## Cu2In2SiS6 (space group Cc)
r2SCAN meta-GGA results
remark: signs depend on the cell's orientation
piezoelectric strain coefficient (d11): -2.6 pC/N
piezoelectric strain coefficient (d12): -1.6 pC/N
piezoelectric strain coefficient (d13): 0.7 pC/N
piezoelectric strain coefficient (d15): 0.8 pC/N
piezoelectric strain coefficient (d24): 8.0 pC/N
piezoelectric strain coefficient (d26): -7.6 pC/N